Simulation summary

NiAg3Cu4 (space group Pmm2) by PET-OMat-S (machine-learned potential) -> E_form 0.12 eV per atom
V-Pd-Pt compound V₄Pd₅Pt₃ (space group C2) by DFT (r2SCAN) -> E_form -0.42 eV per atom